When ordered Hf₀.₅Ti₀.₅TaSi₄ [Cm] is calculated with r2SCAN, the mean interatomic distance between titanium and its 10 nearest neighbouring atoms is 2.674 angstrom and the mean interatomic distance between hafnium and its 10 nearest neighbouring atoms is 2.748 angstrom.